First-principles data

1. PdAu (space group R-3m), (11-20) surface, film thickness 7.0 Å: rSCAN electron work function 4.92 eV
2. BaCa2PbO (space group P4/mmm): DFT-PBE theoretical density 5.355 g/cm3, mean NN distance 2.762 Å, lattice parameter a 5.036 Å, length of lattice vector c 5.388 Å, average bond length from Ba to its 2 closest atoms 2.694 Å, average bond length from Ca to its 2 closest atoms 2.518 Å
3. HCdOCl (space group P63mc), Al substituting for Cd, 1 in 8: SevenNet-0 (machine-learned potential) energy of substitution -2.67 eV
4. ordered W0.5Mo0.5Te2 (space group Cm), 2D sheet, 3-layer-thick film: r2SCAN+D3(BJ) mean NN distance 2.719 Å, thickness t measured between outermost atomic centres 17.79 Å, mean interlayer spacing ⟨d⟩ 7.100 Å
5. ordered Cd0.5Zn0.5PS3 (space group C2), 2D sheet, 2-layer-thick film: PBE+D3(BJ) cleavage energy E_cl 0.31 J/m^2
6. TaW3GeSi7 (space group Cm): DFT-PBE lattice parameter a 8.633 Å, lattice constant b 3.252 Å, length of lattice vector c 12.64 Å
7. ordered Hf0.5Ti0.5S2 (space group P2/m): PBE+D3(BJ) HfS2–TiS2 mixing energy (P-3m1 endmembers as reference) 20.40 meV/atom
8. Cd2Zn3S4Se (space group R3m): DFT-PBE volume per atom 23.2 A^3/atom
9. palladium: DFT-PBEsol (remark: doubtful) N(E) within ~0.4 eV of E_F 1.620 states/eV per atom
10. ZrS2 (space group P21/c), (001) surface, 9.3 Å film: HSE06@PBE theoretical bandgap energy 2.06 eV; vs experimental value: bulk ZrS2 (P-3m1): band gap = 1.82 eV
11. TaMo3S6Se2 (space group Imm2), neutral Se vacancy, 24-atom cell, from the pure elements: r2SCAN+rVV10+SOC (remark: doubtful: it includes the strain energy of another functional's geometry) energy of formation 2.90 eV
12. ordered In0.75Ga0.25Se0.75S0.25 (space group P3m1), Sb_{Se} (site 2 of 3), on 1 of 12 sublattice sites: PBE+D3 (remark: doubtful) total spin moment per cell 0.219 Bohr magnetons, maximum site-projected spin moment 0.085 Bohr magnetons